First-principles data

## Nb₇Pb (space group No. 139)
r2SCAN results
spectral reflectance at 589 nm: 58.97 %
n(589 nm): 3.019
Im(ñ) at 589 nm: 3.644
n(193 nm): 1.158
Im(ñ) at 193 nm: 2.751

## Cu₂GeAs₂ (space group No. 122)
r2SCAN results
spectral reflectance at 589 nm: 49.61 %
n(589 nm): 4.968
Im(ñ) at 589 nm: 1.955
n(193 nm): 1.602
Im(ñ) at 193 nm: 2.412

## Cr₄Mo₃ (space group No. 12), under biaxial strain of +2.25% in the (001) plane
PBEsol results
spectral reflectance at 589 nm: 62.71 %
n(589 nm): 3.700
n(193 nm): 0.792

## Cd5S2SeTe2 (space group I4mm)
r2SCAN results
spectral reflectance at 589 nm: 27.14 %
n(589 nm): 3.148
Im(ñ) at 589 nm: 0.274
n(193 nm): 1.747
Im(ñ) at 193 nm: 1.728

## CaIrNi (space group No. 74)
optPBE-vdW results
spectral reflectance at 589 nm: 64.73 %
n(589 nm): 2.240
Im(ñ) at 589 nm: 3.861
n(193 nm): 1.337
Im(ñ) at 193 nm: 1.810

## Ti₂TaAl₃ (space group No. 65), -3.6% uniaxial deformation along [100], cell otherwise fixed
r2SCAN results
spectral reflectance at 589 nm: 50.29 %
n(589 nm): 2.910
Im(ñ) at 589 nm: 2.851
n(193 nm): 2.121
Im(ñ) at 193 nm: 2.256

## cobalt monoboride (space group No. 62)
AM05 results
spectral reflectance at 589 nm: 62.06 %
n(589 nm): 2.857
Im(ñ) at 589 nm: 3.905
n(193 nm): 2.135
Im(ñ) at 193 nm: 1.964

## ScAuGa (space group No. 187)
r2SCAN results
spectral reflectance at 589 nm: 49.88 %
n(589 nm): 2.993
Im(ñ) at 589 nm: 2.818
Im(ñ) at 193 nm: 2.126